Calculated properties

| Formula | Symmetry | Method | d_avg (S site to first-shell neighbours) [Å] |
|---|---|---|---|
| bismuth disulfide | No. 15 | r2SCAN | 2.696 |
| BiAs7S12 | Pm | r2SCAN+D3(BJ) | 2.471 |